{"compound": "In5As3S3", "space_group": "Pmm2", "system": "electrons as charge carriers", "method": "HSE06 + spin-orbit coupling", "Seebeck coefficient at 900 K and a carrier concentration of 1e+18 cm⁻³ [μV/K]": -376, "Seebeck coefficient at 900 K and a carrier concentration of 1e+19 cm⁻³ [μV/K]": -192, "Seebeck coefficient at 900 K and a carrier concentration of 1e+20 cm⁻³ [μV/K]": -69}
{"compound": "Ba2Sr(AsO4)2", "space_group": "R-3m", "system": "electrons as charge carriers", "method": "HSE06 + spin-orbit coupling", "Seebeck coefficient at 900 K and a carrier concentration of 1e+18 cm⁻³ [μV/K]": -522, "Seebeck coefficient at 900 K and a carrier concentration of 1e+19 cm⁻³ [μV/K]": -326, "Seebeck coefficient at 900 K and a carrier concentration of 1e+20 cm⁻³ [μV/K]": -146}
{"compound": "HfNiSi", "space_group": "Pnma", "system": "electrons as charge carriers", "method": "r2SCAN + spin-orbit coupling", "remark": "The undoped crystal's own electrons and holes change the coefficient by 10 μV/K or more up to 10²¹ per cm³ at 300 K, up to 10²¹ at 600 K and up to 10²¹ at 900 K, and the second set's often at heavier doping and lower temperature too. Those values hang on the overlap, and on giving electrons and holes the same relaxation time. HSE06 gives these bands no gap", "Seebeck coefficient at 900 K and a carrier concentration of 1e+18 cm⁻³ [μV/K]": -52, "Seebeck coefficient at 900 K and a carrier concentration of 1e+19 cm⁻³ [μV/K]": -53, "Seebeck coefficient at 900 K and a carrier concentration of 1e+20 cm⁻³ [μV/K]": -58, "Seebeck coefficient at 900 K and a carrier concentration of 1e+21 cm⁻³ [μV/K]": -88}
{"compound": "BiSnBS4", "space_group": "P21", "system": "free holes", "method": "r2SCAN + spin-orbit coupling", "Seebeck coefficient at 900 K and a carrier concentration of 1e+18 cm⁻³ [μV/K]": 682, "Seebeck coefficient at 900 K and a carrier concentration of 1e+19 cm⁻³ [μV/K]": 485, "Seebeck coefficient at 900 K and a carrier concentration of 1e+20 cm⁻³ [μV/K]": 288, "Seebeck coefficient at 900 K and a carrier concentration of 1e+21 cm⁻³ [μV/K]": 102}
{"compound": "GaAl4P5", "space_group": "Imm2", "system": "holes", "method": "r2SCAN + spin-orbit coupling", "Seebeck coefficient at 900 K and a carrier concentration of 1e+18 cm⁻³ [μV/K]": 721, "Seebeck coefficient at 900 K and a carrier concentration of 1e+19 cm⁻³ [μV/K]": 522, "Seebeck coefficient at 900 K and a carrier concentration of 1e+20 cm⁻³ [μV/K]": 326, "Seebeck coefficient at 900 K and a carrier concentration of 1e+21 cm⁻³ [μV/K]": 143}
{"compound": "Cs3GeF7", "space_group": "P4/mbm", "system": "electrons as charge carriers", "method": "r2SCAN + spin-orbit coupling", "Seebeck coefficient at 900 K and a carrier concentration of 1e+18 cm⁻³ [μV/K]": -562, "Seebeck coefficient at 900 K and a carrier concentration of 1e+19 cm⁻³ [μV/K]": -365, "Seebeck coefficient at 900 K and a carrier concentration of 1e+20 cm⁻³ [μV/K]": -179}
{"compound": "YHfF7", "space_group": "P21", "system": "holes", "method": "r2SCAN + spin-orbit coupling", "remark": "The holes are so heavy that they may hop rather than move in bands, which the calculation assumes", "Seebeck coefficient at 900 K and a carrier concentration of 1e+18 cm⁻³ [μV/K]": 846, "Seebeck coefficient at 900 K and a carrier concentration of 1e+19 cm⁻³ [μV/K]": 648, "Seebeck coefficient at 900 K and a carrier concentration of 1e+20 cm⁻³ [μV/K]": 450, "Seebeck coefficient at 900 K and a carrier concentration of 1e+21 cm⁻³ [μV/K]": 253}
{"compound": "tetragonal YOF", "space_group": "P4/nmm", "system": "holes", "method": "r2SCAN + spin-orbit coupling", "Seebeck coefficient at 900 K and a carrier concentration of 1e+18 cm⁻³ [μV/K]": 871, "Seebeck coefficient at 900 K and a carrier concentration of 1e+19 cm⁻³ [μV/K]": 672, "Seebeck coefficient at 900 K and a carrier concentration of 1e+20 cm⁻³ [μV/K]": 474, "Seebeck coefficient at 900 K and a carrier concentration of 1e+21 cm⁻³ [μV/K]": 275}
{"compound": "ramsdellite-type TiO2", "system": "free holes", "method": "HSE06 + spin-orbit coupling", "Seebeck coefficient at 900 K and a carrier concentration of 1e+18 cm⁻³ [μV/K]": 782, "Seebeck coefficient at 900 K and a carrier concentration of 1e+19 cm⁻³ [μV/K]": 584, "Seebeck coefficient at 900 K and a carrier concentration of 1e+20 cm⁻³ [μV/K]": 387, "Seebeck coefficient at 900 K and a carrier concentration of 1e+21 cm⁻³ [μV/K]": 201}
{"compound": "Li2CN2", "space_group": "I4/mmm", "system": "holes", "method": "r2SCAN + spin-orbit coupling", "Seebeck coefficient at 900 K and a carrier concentration of 1e+18 cm⁻³ [μV/K]": 770, "Seebeck coefficient at 900 K and a carrier concentration of 1e+19 cm⁻³ [μV/K]": 572, "Seebeck coefficient at 900 K and a carrier concentration of 1e+20 cm⁻³ [μV/K]": 374, "Seebeck coefficient at 900 K and a carrier concentration of 1e+21 cm⁻³ [μV/K]": 187}
{"compound": "Rb2Hg2PdBr8", "space_group": "C2/m", "system": "holes", "method": "r2SCAN + spin-orbit coupling", "remark": "The undoped crystal's own electrons and holes change the coefficient by 10 μV/K or more up to 10¹⁸ per cm³ at 900 K, and the second set's often at heavier doping and lower temperature too. Those values hang on the gap, and on giving electrons and holes the same relaxation time. r2SCAN usually makes a gap too narrow. HSE06 gives these bands a gap of 2.71 eV; The holes are so heavy that they may hop rather than move in bands, which the calculation assumes", "Seebeck coefficient at 900 K and a carrier concentration of 1e+18 cm⁻³ [μV/K]": 638, "Seebeck coefficient at 900 K and a carrier concentration of 1e+19 cm⁻³ [μV/K]": 556, "Seebeck coefficient at 900 K and a carrier concentration of 1e+20 cm⁻³ [μV/K]": 358, "Seebeck coefficient at 900 K and a carrier concentration of 1e+21 cm⁻³ [μV/K]": 153}
{"compound": "SrRh2(SeO3)4", "space_group": "P2/m", "system": "electrons as charge carriers", "method": "HSE06 + spin-orbit coupling", "Seebeck coefficient at 900 K and a carrier concentration of 1e+18 cm⁻³ [μV/K]": -793, "Seebeck coefficient at 900 K and a carrier concentration of 1e+19 cm⁻³ [μV/K]": -595, "Seebeck coefficient at 900 K and a carrier concentration of 1e+20 cm⁻³ [μV/K]": -397, "Seebeck coefficient at 900 K and a carrier concentration of 1e+21 cm⁻³ [μV/K]": -203}